α-cristobalite SiO<sub>2</sub>(101) surface with 4.9 single silanol groups per nm², band of the rock of CH3 bonded to O (2 modes per cell) at the reacting site after the step O-H* + SiMe3(OMe) → O-SiMe2(OMe)* + CH4, 1.6 nm² cell by GGA-PBEsol (remark: not checked against measurements; the product may have lower forms) → surface-normal component of the infrared intensity per cell 3.0 km/mol